crystal	space group	system	method	remark	result
tetragonal OsK₃S₄	I4/mmm, No. 139	-	HSE06	doubtful: it includes the strain energy of another functional's geometry	E_f -0.54 eV atom⁻¹
cubic BiNiTb	F-43m, No. 216	-	WC	-	largest local magnetic moment (spin contribution) 5.895 Bohr magnetons
cubic Cu₃SrO₄	Pm-3n, No. 223	on the lattice of CaCu3O4	r2SCAN	-	average DOS within approximately ±0.4 eV of the Fermi level 0.390 states/eV per atom
tetragonal TlNa₂PS₄	I-42m, No. 121	-	SevenNet-l3i5 (machine-learned potential)	doubtful: the cell is unstable against strain in DFT	bulk elastic modulus 23 GPa
tetragonal Rh₂CrCa	P4/mmm, No. 123	-	r2SCAN	-	net magnetic moment μ 0.68 μ_B/atom
hexagonal BiLiBa	P6₃/mmc, No. 194	-	PBEsol	-	stiffness matrix element C33 39.29 GPa; stiffness matrix element C44 25.99 GPa; Poisson's ratio (Voigt–Reuss–Hill average) 0.193; longitudinal wave speed c_L in a polycrystal 3.150 km s⁻¹; polycrystalline shear wave velocity 1.942 km s⁻¹; θ_D^el 200.7 K
tetragonal Al₂CaTe₄	I422, No. 97	-	HSE06	-	V/N 31.6 Å³/atom
rhombohedral Rb₃TeO₃F₃	R3, No. 146	on the lattice of Cs3TeO3F3	r²SCAN0	-	calculated E_g (direct) 5.364 eV